Calculated properties

Calculations on Rb2SrCd2S4 (C2/m) (-2% biaxial strain in the (001) plane) with r2SCAN meta-GGA yield an a-axis length of 15.91 Å, a unit-cell parameter b of 4.181 Å, a unit-cell parameter c of 8.058 Å, a theoretical density of 4.011 g cm⁻³, a nearest-neighbor distance averaged over all atoms of 2.761 Å and a shortest Rb–neighbor distance in the first coordination shell of 3.432 Å.
Calculations on Ga4NP2Sb (P3m1) with r2SCAN meta-GGA yield an a-axis length of 3.805 Å, a unit-cell parameter c of 12.67 Å, a theoretical density of 4.982 g cm⁻³, a nearest-neighbor distance averaged over all atoms of 2.246 Å, a shortest N–neighbor distance in the first coordination shell of 1.948 Å and a maximum distance from N to its first-shell neighbors of 1.948 Å.
With r2SCAN meta-GGA, we obtain for Nb2WAl (P4/mmm, #123) an a-axis length of 3.335 Å, a unit-cell parameter c of 6.075 Å, a theoretical density of 9.747 g cm⁻³, a nearest-neighbor distance averaged over all atoms of 2.798 Å and an average distance between Nb and its 14 nearest neighbours of 2.990 Å.
Calculations on MgPt2Zn2Ga2 (R-3m, #166) with r2SCAN meta-GGA yield an a-axis length of 4.330 Å, a unit-cell parameter c of 20.54 Å, a theoretical density of 10.23 g cm⁻³ and a nearest-neighbor distance averaged over all atoms of 2.556 Å.